DFT results

Sr$_{2}$Ni$_{3}$AuZn$_{4}$ (Amm2) by AM05 (remark: doubtful) → excess enthalpy over a mechanical mixture of I4/mmm SrAu$_{2}$Zn$_{2}$ and I4/mmm SrNi$_{2}$Zn$_{2}$ -2.761 meV per atom